{"compound": "clean tungsten (110) surface", "system": "reaction HfCl4 → HfCl3* + Cl* at a full inhibitor layer of iodoethane (bound by EtI → C2H4* + I* + ½ H2; 2.7 per nm²), less one molecule per cell,, 1.48 nm² cell, gas at 10 Pa", "method": "transition-state theory on optB88-vdW//r2SCAN+rVV10", "remark": "not checked against measurements; a lower path may exist; from a constrained structure, not a true saddle; the inhibitors move aside, over an unknown barrier; the reference layer relaxed to a lower form; the top may be a constrained point on the way into the layer; with estimated vibrations", "log10 of the net rate per site in s⁻¹ at 150 °C, for this reaction in the absence of competing ones": 0.4, "log10 of the net rate per site in s⁻¹ at 250 °C, for this reaction in the absence of competing ones": 2.3, "log10 of the net rate per site in s⁻¹ at 350 °C, for this reaction in the absence of competing ones": 0.5}
{"compound": "reduced-density amorphous SiO2", "system": "one Ar atom, at one cell's bottleneck, in a ring of 8 Si and 8 O atoms, centred 2.74 Å from the nearest atom of the undisturbed glass, closest contact Ar to O 2.90 Å", "method": "r2SCAN+rVV10", "remark": "the glass is a bond-switching model", "length of the diffusive jump over the energy barrier [Å]": 5.2, "greatest start-to-end displacement of an atom of the glass matrix in the activated hop [Å]": 0.0, "activation energy for that single hop out of the shallower well (coarser computational settings) [eV]": 0.26, "migration energy E_m for that individual jump from its deeper side, computed with coarser settings [eV]": 0.27}
{"compound": "Cl atom elimination from SiFCl2 upon gas-phase electron capture to leave the SiFCl⁻ anion", "method": "PBE0-D3(BJ)//ωB97X-D3(BJ)", "remark": "not checked against measurements", "0 K thermochemical threshold energy [eV]": 2.01}
{"compound": "Si at the Σ17 (410)[001] symmetric tilt grain boundary in fcc Cu", "system": "substituting for Cu, 1.26 solute atoms per nm²", "method": "r2SCAN", "minimum Si-Cu distance [Å]": 2.28, "Bader charge of the Si solute [e]": 0.17, "solute-induced expansion normal to the boundary (relative to the clean boundary) [Å]": 0.01}
{"compound": "amorphous organosilicate dielectric (SiCOH) averaging 0.67 methyl groups per silicon atom (simulated as Si27C18O45H54)", "system": "one CO2 molecule, at one cell's lowest site, centred 2.52 Å from the nearest atom of the undisturbed glass, closest contact O to H 2.55 Å", "method": "PBE0-D3(BJ) on r2SCAN+rVV10 geometries", "remark": "not checked against measurements; the glass is a bond-switching model", "energy of solution from the gas phase (negative if energetically favourable) [eV]": -0.30}
{"compound": "the gas-phase dissociation SiF3(OH) → SiF2(OH) + F", "method": "PBE0-D3(BJ)//ωB97X-D3(BJ)", "remark": "not checked against measurements", "bond cleavage energy at 0 K [eV]": 6.76}
{"compound": "CH3CH2I/Pt(111) adsorption system", "method": "optB88-vdW//rev-vdW-DF2", "remark": "the same calculation in rev-vdW-DF2 missed its lab check", "adsorption energy, with more negative values meaning stronger binding [eV]": -1.19, "E_form (ref. CH4(g), HI(g), H2(g)) [eV]": 0.01}
{"compound": "unsupported 8-cation-layer (011) slab cleaved from ferroelectric o-HfO2 (Pca21)", "system": "polar axis c, with 2 H2O taken up on each face per 37 Å² cell", "method": "r2SCAN+rVV10", "remark": "not checked against measurements; includes the effect of the field from its faces' net charge", "excess stress per surface in the direction of the 5.22 Å cell edge (positive values tensile) [N/m]": -1.41, "excess in-plane normal force per unit width per face perpendicular to the 5.22 Å cell edge (positive in tension) [N/m]": 0.64, "excess shear stress per face along the 5.22 Å cell edge (absolute value) [N/m]": 0.03}